bare TiN(100) versus amorphous SiO2 with 4.1 OH per nm², initial uptake of bis(cyclopentadienyl)ruthenium after the inhibitor 3-hexyne (100 Pa; a full layer wherever it stays), precursor at 10 Pa by transition-state theory on rev-vdW-DF2//r²SCAN+rVV10 (no better than guessing on published processes) (remark: this method missed its lab check on sticking probabilities; first steps on ideal surfaces, not a film's selectivity; one patch of a glass that a learned potential made; the limits are for a further step that takes 1 s or no time; the slab has a lower form; this approach missed its lab check on selectivity; uptake on TiN(100) is rough) → log₁₀ of uptake rate on TiN(100) over SiO2 (lower limit, 150 °C) 5.2, log₁₀ of uptake rate on TiN(100) over SiO2 (lower limit, 250 °C) 3.4, upper bound on log10(r_TiN(100)/r_SiO2) at 150 °C 10.3, upper bound on log10(r_TiN(100)/r_SiO2) at 250 °C 7.5